DFT results

freestanding HfO2 membrane with (110) faces and 6 cation layers, derived from the tetragonal P42/nmc polymorph, Miller indices referred to a 3.6 × 3.6 × 5.2 Å cell, 1 NH3 adsorbed per 26 Å² surface cell on each side; HSE06 on r2SCAN+rVV10 geometries (remark: not checked against measurements; it may have no barrier to the lower form; the bare film was held to its symmetry; sensitive to the arrangement of H; only metastable); change in ionization potential relative to the bare film (from the bulk VBM, averaged over both surfaces) -1.58 eV